{"formula": "Pb2ZrNbO6", "sg": "Pmm2", "xc": "revPBE", "density of states within about 0.2 eV of the Fermi energy [states/eV per atom]": 0.289}
{"formula": "WReS3Se", "case": "sheet", "xc": "r²SCAN+rVV10", "density of states within about 0.2 eV of the Fermi energy [states/eV per atom]": 0.456}
{"formula": "HfNbCN", "sg": "P3m1", "xc": "LAK", "density of states within about 0.2 eV of the Fermi energy [states/eV per atom]": 0.142}
{"formula": "SrCaAl2O6", "sg": "P4/mmm", "case": "-0.75% uniaxial strain along [001]", "xc": "GGA-PBE", "density of states within about 0.2 eV of the Fermi energy [states/eV per atom]": 0.641, "total energy per atom referenced to zero strain [meV/atom]": 0.476, "uniaxial stress (+ tensile, − compressive) [GPa]": -1.750}